lithium tantalum telluride LiTaTe2 [P63/mmc]
functional: PBEsol
mass density: 8.368 g/cc
⟨d_NN⟩: 2.804 Å
unit-cell parameter a: 3.707 Å
lattice parameter c: 14.78 Å
average distance from the Ta site to its 6 nearest neighbors: 2.781 Å

americium oxide AmO2 [P42/mnm]
functional: PBEsol+SOC
remark: doubtful
density of states within about 0.2 eV of the Fermi energy: 0.930 states/eV per atom

TiMoReS6 [Cm], +1.2% uniaxial strain along [100]
functional: r2SCAN+D3(BJ)
longest center-to-vertex distance in the Mo coordination polyhedron: 2.400 Å
mean lateral strain ε_lat: -0.292 %

CN6O [Pnma], ε_biax = +0.75% in the (001) plane
functional: r2SCAN0
calculated energy gap: 5.8 eV